First-principles data

Formula; Case; Method; Remark; Result
slab model of the orthorhombic Pca21 HfO₂ (010) surface (free-standing, 6 cation layers); c-axis polarization, clean 2×1 cell, 2 substitutional Y on Hf and 1 O vacancy per 53 Å² cell, dopants at mid-thickness; r2SCAN+rVV10; "not checked against measurements; includes the doped film's leaving its phase; its sign can depend on which middle layer the dopants took"; change in vacuum level difference upon doping (initially higher-E_vac face minus initially lower-E_vac face) -0.38 eV
CH₃OH_ads on iridium (100); -; optB88-vdW//rev-vdW-DF2; the same calculation in rev-vdW-DF2 missed its lab check on binding energies; "Gibbs free energy change on adsorption (harmonic) at 200 °C and 10 Pa 0.41 eV; Gibbs free energy change on adsorption (harmonic) at 300 °C and 10 Pa 0.65 eV; Gibbs free energy change on adsorption (harmonic) at 400 °C and 10 Pa 0.88 eV"